{"compound": "CrAuAl2", "space_group": "#164", "method": "DFT-r2SCAN", "V/N [Å³ per atom]": 16}